{"formula": "In4SSeTe4", "sg": "Pm", "case": "on the lattice of Sb4SSeTe4", "xc": "r2SCAN+D3(BJ)", "lowest Γ-point phonon frequency excluding acoustic modes (imaginary reported as negative) [cm⁻¹]": -31.19}